DFT results

When gaseous allyl⁻ (singlet, anion of: allyl radical) is calculated with ωB97X-D3(BJ), the zero-point vibrational energy (ZPVE) is 1.732 eV, the lowest harmonic vibrational frequency is 312 1/cm and the ω_max (harmonic) is 3202 1/cm. When gaseous Ru(CO)(NH3)⁺ (quartet, cation of: ammine(carbonyl)ruthenium) is calculated with ωB97X-D3(BJ) (remark: a ground state's spin is unsure), the zero-point vibrational energy (ZPVE) is 1.284 eV, the lowest harmonic vibrational frequency is 106 1/cm and the ω_max (harmonic) is 3564 1/cm. When gaseous AlCl(NiPr2)⁻ (singlet, anion of: chloro(diisopropylamido)aluminium) is calculated with ωB97X-D3(BJ), the zero-point vibrational energy (ZPVE) is 5.343 eV. We ran ωB97X-D3(BJ) on gaseous TeH(vinyl) (name: hydrido(vinyl)tellurium) and found that its zero-point vibrational energy (ZPVE) is 1.330 eV, its lowest harmonic vibrational frequency is 126 1/cm and its ω_max (harmonic) is 3239 1/cm.